Computed values

[r2SCAN] N on O's site in amorphous In-Ga-Zn oxide (In:Ga:Zn = 2:3:1), mean over sites (remark: a learned potential made the glass; not checked against measurements, and a related check on crystals missed; a single hole may be bound too weakly): effective correlation energy U = -0.02 eV
[LDA] polar orthorhombic (Pca21) Hf0.5Zr0.5O2 with Sc on 12.5% of the cation sites and Ta on 12.5% of the cation sites, stress-free, one quasi-random Hf12Zr12Sc4Ta4O64 cell, single domain, axis 1 the long one and 3 along the polarization as counted from fluorite (remark: not checked against measurements): piezoelectric constant d33 = -2.8 pm/V, piezoelectric constant d31 = -1.9 pm/V, piezoelectric constant d32 = -2.2 pm/V, piezoelectric constant d15 = -2.5 pm/V, piezoelectric constant d24 = 7.9 pm/V, piezoelectric constant d33,f of a clamped film (along c) = -4.14 pm/V
[HSE06] O-site F dopant in amorphous InGaZnO (In/Ga/Zn = 1/3/2), at an O site originally bonded to Ga at 1.85 Å, In at 2.06 Å, In at 2.12 Å, Zn at 2.47 Å (remark: a learned potential made the glass; not checked against measurements; one site in one model; the ion has left its site, so it's more like an interstitial near a neutral vacancy): transition level below conduction band (+1/-1) = -0.41 eV
[ωB97X-D3(BJ)] gaseous tBuNHNH2, name: tert-butylhydrazine: zero-point energy = 4.541 eV
[HSE06 on r²SCAN geometries] amorphous In-Ga-Zn oxide (In:Ga:Zn = 4:2:3), O atom (bonded to 2 In, 1 Ga and 1 Zn at 1.90 to 2.53 Å), defect-free, quenched sample 3 (remark: such values missed their lab check; a learned potential made the glass): quadrupole coupling C_Q of ¹⁷O = 3.31 MHz
[r2SCAN] AlNi [Pm-3m, #221], point defect C_i, another low site, C next to 2 Al and 4 Ni, 1.43 Å from the nearest ideal Al site: Bader charge of C = -1.88 e, Bader volume of C = 10.9 Å³
[HSE06 on r²SCAN geometries] amorphous InGaZnO4 (cooled at 270 K/ps), O atom (bonded to 1 In, 2 Ga and 1 Zn; 3.51 Å from the defect) at interstitial H (charge +1; as a hydroxyl; nearest metals Zn at 2.4 Å, Zn at 2.5 Å, Zn at 2.6 Å, Ga at 2.6 Å and In at 2.6 Å) (remark: such values missed their lab check; a learned potential made the glass): quadrupole coupling C_Q of ¹⁷O = 2.02 MHz
[r²SCAN+rVV10] 180° polarization domain wall on (21-30) in wurtzite-structure CuBr, an IDB* with a kink every 2½ cells, whose step moves those kinks: mean bond length of Cu (inside a domain) = 2.432 Å, mean bond length of Cu (at the wall) = 2.463 Å, mean bond length of Cu (at the moving wall's transition state) = 2.465 Å